optB88-vdW//rev-vdW-DF2 gives the reaction Zn(hfac)* → Zn* + hfac* on Rh(111) (hfac: hexafluoroacetylacetonate) (remark: the same calculation in rev-vdW-DF2 missed its lab check) an activation barrier from the adsorbed reactant of 0.21 eV.

BEEF-vdW on rescaled rev-vdW-DF2 geometries gives the Cu(110) slab with a single Si-for-Cu substitution at 2.5 Å depth (remark: the same calculation in rev-vdW-DF2 missed its lab check on pure metals) a substitution energy (Si taken from solid Si, Cu returned to solid Cu) of -0.10 eV and a segregation energy (from the like site 3.7 Å deep, negative if this site is favored) of 0.03 eV.

rev-vdW-DF2 gives an adlayer of SiCl on Si-terminated NbSi2(10-12) (1.53 nm² cell) (remark: the surface itself rearranges; at best metastable in rev-vdW-DF2) a work function (11.1 per nm²) of 5.35 eV and a mean Bader charge per adsorbate (11.1 per nm²) of -0.10 e.

transition-state theory on r2SCAN+rVV10 predicts that one Kr atom in amorphous Si$_{28}$B$_{24}$N$_{54}$C$_{8}$H$_{10}$ cell representing SiBCN with 8 at.% H (one cell's bottleneck, 8 Si/3 B/11 N ring, center 1.94 Å from nearest pristine-glass atom, min. contact 2.37 Å (Kr–H)) (remark: not checked against measurements; the glass is a bond-switching model; uncertain by an order of magnitude or more; a real film may be far more permeable) has a log10 of the permeability in mol/(m s Pa) (that cell's, dilute gas, 200 °C) of -38.1 and a log10 of the permeability in mol/(m s Pa) (that cell's, dilute gas, 400 °C) of -31.0.

transition-state theory on r2SCAN+rVV10 predicts that the reaction Mo(cht)(CO)3 → Mo(cht)(CO)2* + CO* (Mo(cht)(CO)3 = tricarbonyl(cycloheptatriene)molybdenum) at a full inhibitor layer of bis(dimethylamino)dimethylsilane (bound by SiMe2(NMe2)2 → SiC6H17N2* + ½ H2; 2.0 per nm²) on clean (110) facet of Mo (10 Pa gas pressure, 1.54 nm² cell) (remark: not checked against measurements; from a constrained structure, not a true saddle; the inhibitors move aside, over an unknown barrier; the rate leaves out the wait in a deeper state, so may be far too fast; the top may be a constrained point on the way into the layer; with estimated vibrations) has a Arrhenius activation energy of the reaction from the adsorbed state (250 °C) of 0.93 eV, a log10 of the prefactor of the reaction from the adsorbed state in s⁻¹ (250 °C) of 10.7, a log10 of the rate constant of the reaction from the adsorbed state in s⁻¹ (250 °C) of 1.7, a log10 of the reverse rate constant in s⁻¹ (250 °C) of -22.1 and a log10 of the reaction probability per collision (250 °C) of -10.4.

PBEsol on HSE06 geometries gives the model's 80 Si atoms bonded to four Si in the Si in a stack of HfO$_{2}$ on Si(001) with a nitrided SiO$_{2}$ interfacial layer (remark: atoms' shifts narrowly missed their lab check; one small model of the interface; the frozen core made Si's shifts 12% too large in test molecules) a mean initial-state Si 2p binding-energy shift (relative to the mean line inside the Si) of -0.04 eV, a lowest initial-state Si 2p binding-energy shift (relative to the mean line inside the Si) of -0.62 eV and a highest initial-state Si 2p binding-energy shift (relative to the mean line inside the Si) of 0.29 eV.

DFT-r2SCAN predicts that Al-site Nb in α-aluminum oxide (R$\bar{3}$c) (charge state +2) has an on-site force constant of Nb (softest direction) of 30.6 eV/Å², an on-site force constant of Nb (intermediate direction) of 39.6 eV/Å² and an on-site force constant of Nb (stiffest direction) of 39.6 eV/Å².

RPBE//r2SCAN+rVV10 gives the removal of one surface atom as HfF4(g) on rearranged F-containing amorphous HfO$_{2}$ after adsorption of 1.7 HF/nm² (A = 1.20 nm² per surface cell) (remark: not checked against measurements; a rebuilt layer, which a real surface needn't reach; an upper bound; one patch of a glass that a learned potential made) a removal energy (at the easiest site found, with any ligands taken from the surface) of 1.56 eV.

r2SCAN-D4/SMD//B3LYP-D4 gives the aqueous oxidation of the Ge-H bond of GeH3-H by peracetic acid (3 further explicit waters, etchant at 1 mol/L, one-step oxidation) (remark: this method missed its lab check) a Gibbs energy of the reactant complex relative to the separated reactants (25 °C) of 21.5 kJ/mol, a Gibbs energy of the transition state relative to the separated reactants (Ge-O forms, H-O forms, Ge-H breaks and O-O breaks, 25 °C) of 71.7 kJ/mol and a Gibbs energy of the product complex relative to the separated reactants (25 °C) of -334.1 kJ/mol.

DFT-HSE06 predicts that Mo in an interstitial position in diamond-cubic germanium (Fd$\bar{3}$m) (remark: an unsure finite-size correction; a lower state may be missing; spin-orbit coupling matters here, and is left out; less sure for a partly filled d or f shell; this method missed its lab check) has a transition level above valence band (+1/0) of 0.39 eV and a transition level below conduction band (+1/0) of 0.37 eV.

r2SCAN+rVV10 predicts that the reaction SiMe3(NMe2) → SiMe3* + NMe2* (dissociative adsorption) on GaN(10$\bar{1}$0) clean surface (lateral cell area of 0.99 nm²) (remark: not checked against measurements) has an adsorption energy before reaction (negative if bound) of -1.74 eV and a reaction energy (from the separated reactants to the product) of -2.22 eV.

optB88-vdW//rev-vdW-DF2 gives the reaction CH3C(CH3)N* → CH3CN* + CH3* on N/Ti-terminated TiN(100) (remark: not checked against measurements) a reaction energy (each species adsorbed separately) of 0.75 eV.